DFT results

amorphous ternary oxide containing gallium and zinc in a mole ratio of 1 to 5, O atom (bonded to 4 Zn; 3.17 Å from the defect) at an O vacancy (charge +2; the missing O was bonded to 4 Zn; nearest metals Zn at 2.3 Å, Zn at 2.4 Å, Zn at 2.6 Å, Zn at 3.3 Å and Zn at 3.4 Å); r²SCAN (remark: such values missed their lab check; a learned potential made the glass; the sign means little, as η is near 1); NQCC C_Q for ¹⁷O 3.06 MHz; EFG asymmetry parameter η 0.94
Ga₂O₃ in the amorphous phase, O atom (bonded to 3 Ga; 2.81 Å from the defect) at an O vacancy holding one H (charge +1; as H on metal; the missing O was bonded to 3 Ga; nearest metals Ga at 1.9 Å, Ga at 2.2 Å, Ga at 2.6 Å, Ga at 2.7 Å and Ga at 2.9 Å); LAK on r2SCAN geometries (remark: such values missed their lab check; a learned potential made the glass); NQCC C_Q for ¹⁷O 3.25 MHz
amorphous ternary oxide containing indium and zinc in a mole ratio of 5 to 1, O atom (bonded to 3 In; 3.46 Å from the defect) at interstitial H (charge +1; as a hydroxyl; nearest metals In at 2.6 Å, In at 2.8 Å, In at 2.9 Å, In at 2.9 Å and In at 3.1 Å); HSE06 on r2SCAN geometries (remark: such values missed their lab check; a learned potential made the glass); NQCC C_Q for ¹⁷O 5.45 MHz
amorphous In-Ga oxide (In:Ga = 1:2), O atom (bonded to 1 In and 3 Ga; 2.68 Å from the defect) at interstitial H (charge -1; as a hydroxyl; nearest metals Ga at 2.4 Å, Ga at 2.4 Å, Ga at 2.5 Å, Ga at 2.7 Å and In at 2.9 Å); r²SCAN (remark: such values missed their lab check; a learned potential made the glass; metals trap two of the electrons, and in HSE06 such forms are almost never as stable as charge +1; includes a lasting rearrangement of the glass); NQCC C_Q for ¹⁷O -1.78 MHz; EFG asymmetry parameter η 0.84
amorphous ternary oxide containing gallium and zinc in a mole ratio of 1 to 2, O atom (bonded to 1 Ga and 3 Zn; 2.93 Å from the defect) at an O vacancy holding two H (charge +2; as one H on metal and a hydroxyl; the missing O was bonded to 1 Ga and 3 Zn; nearest metals Zn at 1.7 Å, Zn at 2.0 Å, Zn at 2.9 Å, Ga at 3.0 Å and Zn at 3.1 Å); HSE06 on r2SCAN geometries (remark: such values missed their lab check; a learned potential made the glass; includes a lasting rearrangement of the glass; the sign means little, as η is near 1); NQCC C_Q for ¹⁷O 3.92 MHz
amorphous ternary oxide containing indium and zinc in a mole ratio of 2 to 1, O atom (bonded to 3 In and 1 Zn at 2.11 to 2.26 Å), pristine, quenched model 7; HSE06 on r2SCAN geometries (remark: such values missed their lab check; a learned potential made the glass); NQCC C_Q for ¹⁷O 2.85 MHz
amorphous ternary oxide containing indium and zinc in a mole ratio of 1 to 3, O atom (bonded to 4 Zn; 3.54 Å from the defect) at an O vacancy with one H 2.5 Å away (charge -1; as H on metal; the missing O was bonded to 1 In and 3 Zn; the metals nearest to the vacant site are Zn at 1.5 Å, Zn at 1.7 Å, In at 2.1 Å, Zn at 2.1 Å and Zn at 3.1 Å); HSE06 on r2SCAN geometries (remark: such values missed their lab check; a learned potential made the glass; it may ionize in a larger cell; metals trap two of the electrons, and in HSE06 such forms are almost never as stable as charge +1); NQCC C_Q for ¹⁷O 1.88 MHz
amorphous ternary oxide containing indium and gallium in a mole ratio of 1 to 5, O atom (bonded to 3 Ga; 3.73 Å from the defect) at an O vacancy (charge +2; the missing O was bonded to 3 Ga; nearest metals Ga at 2.0 Å, Ga at 2.0 Å, Ga at 2.3 Å, Ga at 2.8 Å and Ga at 3.0 Å); LAK on r2SCAN geometries (remark: such values missed their lab check; a learned potential made the glass); NQCC C_Q for ¹⁷O 3.40 MHz
amorphous 5:1:6 indium-gallium-zinc oxide, O atom (bonded to 2 In and 2 Zn; 3.24 Å from the defect) at interstitial H (charge -1; as H on metal; nearest metals Zn at 1.6 Å, In at 2.0 Å, Zn at 2.4 Å, Zn at 2.6 Å and Zn at 3.2 Å); LAK on r2SCAN geometries (remark: such values missed their lab check; a learned potential made the glass; usually not the lowest form at this charge; includes a lasting rearrangement of the glass); NQCC C_Q for ¹⁷O -1.93 MHz
amorphous In-Ga-Zn oxide (In:Ga:Zn = 3:1:1), O atom (bonded to 2 In and 1 Ga; 2.83 Å from the defect) at an O vacancy (charge 0; the missing O was bonded to 1 In and 2 Ga; nearest metals In at 1.5 Å, Ga at 1.6 Å, Ga at 2.4 Å, Zn at 2.7 Å and In at 3.4 Å); r²SCAN (remark: such values missed their lab check; a learned potential made the glass); NQCC C_Q for ¹⁷O 4.32 MHz; EFG asymmetry parameter η 0.71
amorphous 5:1:3 indium-gallium-zinc oxide, O atom (bonded to 3 In and 1 Zn; to 4 In without the defect; 2.41 Å from the defect) at an O vacancy (charge +2; the missing O was bonded to 3 In and 1 Zn; nearest metals Zn at 2.2 Å, In at 2.4 Å, In at 2.5 Å, In at 2.6 Å and In at 3.0 Å); r²SCAN (remark: such values missed their lab check; a learned potential made the glass); NQCC C_Q for ¹⁷O -1.78 MHz; EFG asymmetry parameter η 0.68
amorphous In-Ga-Zn oxide (In:Ga:Zn = 2:3:1), O atom (bonded to 1 In, 2 Ga and 1 Zn; 3.04 Å from the defect) at an O vacancy holding one H (charge +1; as H on metal; the missing O was bonded to 1 In, 1 Ga and 2 Zn; nearest metals Zn at 1.9 Å, Zn at 2.0 Å, Ga at 2.1 Å, In at 2.4 Å and In at 3.3 Å); r²SCAN (remark: such values missed their lab check; a learned potential made the glass); NQCC C_Q for ¹⁷O 2.69 MHz; EFG asymmetry parameter η 0.71
amorphous ternary oxide containing indium and zinc in a mole ratio of 1 to 5, O atom (bonded to 2 In and 2 Zn; 2.95 Å from the defect) at an O vacancy (charge +2; the missing O was bonded to 2 In and 2 Zn; nearest metals Zn at 2.0 Å, In at 2.4 Å, Zn at 2.6 Å, In at 2.9 Å and Zn at 3.3 Å); LAK on r2SCAN geometries (remark: such values missed their lab check; a learned potential made the glass); NQCC C_Q for ¹⁷O 1.96 MHz
amorphous 2:1:1 indium-gallium-zinc oxide, O atom (bonded to 2 In and 1 Ga; to 3 In and 1 Ga without the defect; 3.08 Å from the defect) at an O vacancy holding one H (charge +1; as H on metal; the missing O was bonded to 1 In, 2 Ga and 1 Zn; nearest metals Ga at 1.8 Å, Zn at 1.8 Å, In at 2.2 Å, Ga at 2.9 Å and In at 3.7 Å); r²SCAN (remark: such values missed their lab check; a learned potential made the glass); NQCC C_Q for ¹⁷O 5.60 MHz; EFG asymmetry parameter η 0.32
amorphous ternary oxide containing indium and zinc in a mole ratio of 1 to 1, O atom (bonded to 2 In and 2 Zn; 3.21 Å from the defect) at an O vacancy with one H 4.6 Å away (charge -1; as H on metal; the missing O was bonded to 3 In and 1 Zn; the metals nearest to the vacant site are In at 1.7 Å, In at 2.3 Å, In at 2.5 Å, In at 2.5 Å and Zn at 3.5 Å); LAK on r2SCAN geometries (remark: such values missed their lab check; a learned potential made the glass; it may ionize in a larger cell; metals trap two of the electrons, and in HSE06 such forms are almost never as stable as charge +1; the sign means little, as η is near 1); NQCC C_Q for ¹⁷O -1.21 MHz
amorphous ternary oxide containing indium and gallium in a mole ratio of 2 to 1, O atom (bonded to 3 In and 1 Ga; 3.92 Å from the defect) at interstitial H (charge -1; as H on metal; nearest metals In at 2.0 Å, In at 2.0 Å, Ga at 3.0 Å, Ga at 3.2 Å and In at 3.5 Å); r²SCAN (remark: such values missed their lab check; a learned potential made the glass; usually not the lowest form at this charge; includes a lasting rearrangement of the glass); NQCC C_Q for ¹⁷O 2.29 MHz; EFG asymmetry parameter η 0.34
amorphous 2:1:3 indium-gallium-zinc oxide, O atom (bonded to 2 In and 1 Ga; 3.76 Å from the defect) at interstitial H (charge +1; as a hydroxyl; nearest metals Ga at 2.4 Å, Zn at 2.6 Å, Zn at 2.7 Å, In at 2.7 Å and Ga at 3.0 Å); LAK on r2SCAN geometries (remark: such values missed their lab check; a learned potential made the glass; the sign means little, as η is near 1); NQCC C_Q for ¹⁷O 3.27 MHz
amorphous Ga-Zn oxide (Ga:Zn = 1:1), O atom (bonded to 4 Zn; 3.07 Å from the defect) at an O vacancy holding one H (charge -1; as H on metal; the missing O was bonded to 2 Ga and 1 Zn; nearest metals Ga at 1.9 Å, Zn at 2.1 Å, Ga at 2.6 Å, Zn at 3.0 Å and Zn at 3.1 Å); LAK on r2SCAN geometries (remark: such values missed their lab check; a learned potential made the glass; metals trap two of the electrons); NQCC C_Q for ¹⁷O -2.38 MHz
amorphous ternary oxide containing indium and zinc in a mole ratio of 1 to 2, O atom (bonded to 4 Zn at 1.95 to 2.10 Å), pristine, quenched model 6; r²SCAN (remark: such values missed their lab check; a learned potential made the glass); NQCC C_Q for ¹⁷O 1.98 MHz; EFG asymmetry parameter η 0.55
amorphous In-Ga-Zn oxide (In:Ga:Zn = 1:1:2), O atom (bonded to 1 Ga and 2 Zn at 1.82 to 1.89 Å) (the higher in coupling of 2 such), defect-free, quenched sample 7; HSE06 on r2SCAN geometries (remark: such values missed their lab check; a learned potential made the glass); NQCC C_Q for ¹⁷O 5.86 MHz
amorphous ternary oxide containing indium and gallium in a mole ratio of 3 to 1, O atom (bonded to 4 In; 3.87 Å from the defect) at interstitial H (charge -1; as H on metal; nearest metals In at 2.0 Å, In at 2.1 Å, In at 2.1 Å, In at 2.4 Å and In at 4.0 Å); r²SCAN (remark: such values missed their lab check; a learned potential made the glass; usually not the lowest form at this charge); NQCC C_Q for ¹⁷O 1.54 MHz; EFG asymmetry parameter η 0.30
In₂O₃ in the amorphous phase, O atom (bonded to 4 In; 2.48 Å from the defect) at an O vacancy (charge +2; the missing O was bonded to 3 In; nearest metals In at 2.1 Å, In at 2.2 Å, In at 2.5 Å, In at 3.4 Å and In at 3.8 Å); LAK on r2SCAN geometries (remark: such values missed their lab check; a learned potential made the glass); NQCC C_Q for ¹⁷O 3.03 MHz
amorphous ternary oxide containing gallium and zinc in a mole ratio of 2 to 1, O atom (bonded to 3 Ga; 2.99 Å from the defect) at an O vacancy (charge 0; the missing O was bonded to 2 Ga and 1 Zn; nearest metals Zn at 1.3 Å, Ga at 1.6 Å, Ga at 2.8 Å, Ga at 3.2 Å and Ga at 3.5 Å); r²SCAN (remark: such values missed their lab check; a learned potential made the glass; includes a lasting rearrangement of the glass); NQCC C_Q for ¹⁷O 5.29 MHz; EFG asymmetry parameter η 0.85
amorphous ternary oxide containing indium and gallium in a mole ratio of 1 to 1, O atom (bonded to 1 In and 2 Ga; 2.93 Å from the defect) at interstitial H (charge -1; as a hydroxyl; nearest metals Ga at 2.4 Å, Ga at 2.6 Å, Ga at 2.6 Å, In at 2.7 Å and In at 3.4 Å); LAK on r2SCAN geometries (remark: such values missed their lab check; a learned potential made the glass; metals trap two of the electrons, and in HSE06 such forms are almost never as stable as charge +1); NQCC C_Q for ¹⁷O 4.04 MHz
amorphous 2:1:2 indium-gallium-zinc oxide, O atom (bonded to 2 In, 1 Ga and 1 Zn; 3.81 Å from the defect) at interstitial H (charge +1; as a hydroxyl; nearest metals Ga at 2.4 Å, Zn at 2.4 Å, Ga at 2.9 Å, Zn at 3.0 Å and In at 3.3 Å); r²SCAN (remark: such values missed their lab check; a learned potential made the glass); NQCC C_Q for ¹⁷O 2.80 MHz; EFG asymmetry parameter η 0.43
amorphous 1:3:2 indium-gallium-zinc oxide, O atom (bonded to 1 In, 1 Ga and 2 Zn at 1.87 to 2.38 Å), pristine, quenched model 6; HSE06 on r2SCAN geometries (remark: such values missed their lab check; a learned potential made the glass); NQCC C_Q for ¹⁷O 4.42 MHz
amorphous InGaZnO₄ generated with a cooling rate of 3 K/ps, O atom (bonded to 1 In, 1 Ga and 2 Zn; 3.13 Å from the defect) at an O vacancy (charge 0; the missing O was bonded to 2 In and 1 Ga; nearest metals In at 1.4 Å, In at 2.3 Å, Ga at 2.4 Å, In at 3.1 Å and Zn at 3.2 Å); r²SCAN (remark: such values missed their lab check; a learned potential made the glass); NQCC C_Q for ¹⁷O 4.72 MHz; EFG asymmetry parameter η 0.54
amorphous 10:1:1 indium-gallium-zinc oxide, O atom (bonded to 2 In and 1 Zn; 2.80 Å from the defect) at interstitial H (charge -1; as H on metal; nearest metals In at 1.8 Å, Zn at 2.2 Å, In at 2.8 Å, In at 3.2 Å and In at 3.2 Å); LAK on r2SCAN geometries (remark: such values missed their lab check; a learned potential made the glass; usually not the lowest form at this charge; includes a lasting rearrangement of the glass); NQCC C_Q for ¹⁷O 4.53 MHz
amorphous 1:1:4 indium-gallium-zinc oxide, O atom (neighbours Zn at 1.93 Å (which has 3 O), Zn at 1.96 Å (4 O), Zn at 1.97 Å (4 O), Zn at 2.13 Å (5 O); 2.8 Å from the defect) at an O vacancy holding two H (charge 0; as two H on metals; the missing O was bonded to 1 In, 1 Ga and 2 Zn; nearest metals Ga at 1.8 Å, Zn at 2.1 Å, In at 2.4 Å, Zn at 2.6 Å and Ga at 3.3 Å); r²SCAN (remark: such values missed their lab check; a learned potential made the glass); NQCC C_Q for ¹⁷O 2.87 MHz; EFG asymmetry parameter η 0.44
amorphous 3:2:1 indium-gallium-zinc oxide, O atom (bonded to 2 In and 1 Ga; to 2 In, 1 Ga and 1 Zn without the defect; 3.64 Å from the defect) at interstitial H (charge -1; as a hydroxyl; nearest metals Ga at 2.3 Å, Ga at 2.5 Å, In at 2.6 Å, In at 3.1 Å and In at 3.2 Å); r²SCAN (remark: such values missed their lab check; a learned potential made the glass; metals trap two of the electrons, and in HSE06 such forms are almost never as stable as charge +1; includes a lasting rearrangement of the glass); NQCC C_Q for ¹⁷O -4.35 MHz; EFG asymmetry parameter η 0.72
amorphous In-Ga-Zn oxide (In:Ga:Zn = 1:4:1), O atom (bonded to 1 In and 2 Ga at 1.99 to 2.11 Å), defect-free, quenched sample 8; r²SCAN (remark: such values missed their lab check; a learned potential made the glass); NQCC C_Q for ¹⁷O 3.40 MHz; EFG asymmetry parameter η 0.81